Computed values

Compound; System; Theory; Remark; Intrinsic-atomic-orbital (IAO) charge of Ge (ground state) [e]
Ge(001) with an overlayer of GeO₂; "Ge atom (bonded to 1 O at 1.80 Å and 3 Ge at 2.42 to 2.44 Å; 1.7 Å into the Ge from the interface) in a stack"; hybrid DFT (HSE06); one small model of the interface; 0.39